DFT results

Task: estimate the r²SCAN result for the Σ17 (334)[1-10] symmetric tilt grain boundary in rock-salt MgO (remark: not checked against measurements).
Answer: grain boundary formation energy 2.310 J/m2 and excess volume per unit area 0.40 angstrom

Task: estimate the GGA-PBEsol result for the Σ11 (441)/(-2-25)[1-10] asymmetric tilt grain boundary in bcc Mo (remark: the same calculation in r2SCAN missed its lab check).
Answer: grain boundary formation energy 2.133 J/m2

Q: What does r²SCAN give for the Σ55 (9-52)[11-2] symmetric tilt grain boundary in fcc Cu (remark: this method missed its lab check)?
A: The GBE is 0.872 J/m2 and the excess volume per unit area is 0.29 angstrom.

Q: What does r²SCAN give for the (43-71) twin boundary in WC-type TaN (remark: not checked against measurements; a lower structure may exist)?
A: The grain boundary formation energy is 2.898 J/m2 and the excess volume per unit area is 0.54 angstrom.

Q: What does RPBE give for the Σ75 (7-51)[11-2] symmetric tilt grain boundary in fluorite CoSi2 (remark: not checked against measurements; may include another fault beside the boundary; a lower structure may exist; may depend on the cell's size)?
A: The grain boundary formation energy is 1.003 J/m2.

Q: What does r²SCAN give for the Σ17 symmetric tilt CSL boundary with GB plane (530) and rotation axis [001] in fcc Rh (remark: this method missed its lab check)?
A: The GBE is 1.605 J/m2 and the excess volume per unit area is 0.34 angstrom.

Task: estimate the HSE result for the (101) twin boundary in monoclinic HfO2 (remark: not checked against measurements).
Answer: grain boundary formation energy 0.604 J/m2

Q: What does GGA-PBEsol give for the Σ19 (32-50)[0001] symmetric tilt grain boundary in hcp Hf (remark: the same calculation in r2SCAN missed its lab check; may depend on the cell's size)?
A: The grain boundary formation energy is 0.577 J/m2.

Task: estimate the GGA-PBEsol result for the Σ27 (115)[1-10] symmetric tilt grain boundary in fcc Al (remark: the same calculation in r2SCAN missed its lab check).
Answer: grain boundary formation energy 0.462 J/m2

Q: What does GGA-PBEsol give for the asymmetric 33.6° grain boundary (-2 -13 5)/(-3 -3 2) (Σ33) in fcc Ag (remark: not checked against measurements; sensitive to the k-points)?
A: The GBE is 0.73 J/m2.

Q: What does RPBE give for the asymmetric 38.8° grain boundary (-8 -11 10)/(16 -5 -2) (Σ95) in L12 Al3Sc (remark: not checked against measurements)?
A: The GBE is 0.98 J/m2.

Task: estimate the r²SCAN result for the fcc Ir bicrystal boundary of Σ3 asymmetric tilt type, (441)∥(225), tilt axis [1-10] (remark: this method missed its lab check).
Answer: GBE 0.932 J/m2 and excess volume per unit area 0.18 angstrom

Q: What does GGA-PBEsol give for the Σ75 (7-51)[11-2] symmetric tilt grain boundary in bcc W (remark: the same calculation in r2SCAN missed its lab check)?
A: The grain boundary formation energy is 2.635 J/m2.

Q: What does GGA-PBEsol give for the Σ41 (443)[1-10] symmetric tilt grain boundary in CsCl-type IrAl (remark: not checked against measurements; may depend on the cell's size)?
A: The grain boundary formation energy is 1.416 J/m2.

Q: What does GGA-PBEsol give for the Σ19(116) STGB with a [1-10] tilt axis in bcc-Fe (remark: the same calculation in r2SCAN missed its lab check)?
A: The grain boundary formation energy is 1.767 J/m2.

Task: estimate the GGA-PBEsol result for the (112)[1-10] STGB in C11b MoSi2 (remark: not checked against measurements).
Answer: grain boundary formation energy 1.715 J/m2